{"compound": "one Nb atom on unsupported monolayer h-BN with one missing N atom", "method": "HSE06+rVV10 on r²SCAN+rVV10 geometries", "remark": "the same calculation in r2SCAN+rVV10 missed its lab check", "transition-state energy for penetration relative to the free atom [eV]": -1.14, "transition-state energy of through-layer migration, adatom on the pristine layer as reference [eV]": -0.22}
{"compound": "Mo(CH2CHCH2)Cp(CO)2 adsorbed on Mo(110) precovered with 4.6 NH per nm²", "system": "1.75 nm² cell", "method": "rev-vdW-DF2", "nearest-neighbour distance from adsorbate Mo to surface Mo [Å]": 2.64, "d_min(C–Mo), adsorbate C to surface Mo [Å]": 2.08, "d_min(H–Mo), adsorbate H to surface Mo [Å]": 2.10, "d_min(O–Mo), adsorbate O to surface Mo [Å]": 2.13, "C-H bond length of the adsorbed species [Å]": 1.15, "longest molybdenum-carbon bond length in the adsorbate [Å]": 2.63}